Within PBE+D3, Mg2AuGe (F-43m) (remark: doubtful: it includes the strain energy of another functional's geometry) is found to have a formation energy of -0.23 eV per atom.
Within r2SCAN+rVV10, CoNiGe2 (Pmn21) (remark: doubtful: it includes the strain energy of another functional's geometry) is found to have a formation energy of -0.21 eV per atom.
Ag3Zn2 (R-3m) was studied in r²SCAN (remark: doubtful: it includes the strain energy of another functional's geometry), where its formation energy equals 0.01 eV per atom.
Li2SrTaNbSe7 (Cmmm) was studied in revPBE (remark: doubtful: it includes the strain energy of another functional's geometry), where its formation energy equals -0.82 eV per atom.
LiPd7 (Fm-3m) was studied in GGA-PBEsol, where its formation energy equals -0.15 eV per atom.
Within SevenNet-l3i5+D3(BJ) (machine-learned potential), BaAl2HfO6 (R32) is found to have a formation energy of -2.96 eV per atom.
PbGeCTe (R3m) was studied in optB88-vdW (remark: doubtful: it includes the strain energy of another functional's geometry), where its formation energy equals 0.70 eV per atom.
Pb3Ge5 (Pmm2) was studied in r²SCAN, where its formation energy equals 0.21 eV per atom.
Within GGA-PBE, MnHg2Ga2 (Fmmm) (remark: not the ground state; doubtful: it includes the strain energy of another functional's geometry) is found to have a formation energy of 0.07 eV per atom.
Within MACE-MPA-0 (machine-learned potential), Co2GeSi (P4/mmm) is found to have a formation energy of -0.24 eV per atom.
cinnabar-type mercury(II) telluride was studied in SevenNet-l3i5 (machine-learned potential), where its formation energy equals -0.04 eV per atom. When HgTe (F-43m) is measured, the formation enthalpy is -33.9 kJ/mol (298 K).
Within PET-MAD-S 1.6 (machine-learned potential), TiPtS2Se2 (P2/m) (remark: doubtful: it includes the strain energy of another functional's geometry) is found to have a formation energy of -0.86 eV per atom.